Simulation summary

| crystal | symmetry | method | result |
|---|---|---|---|
| In₄Rh₅Ti | #123 | r2SCAN | real relative permittivity (n² − k²) at 633 nm 3.4; imaginary part of the dielectric function at 633 nm 17 |
| Sn₂Zr₈C₃N₃ | #164 | r2SCAN | ε″ (interband, 3 eV) 12; ε″ (interband, 5 eV) 8.2 |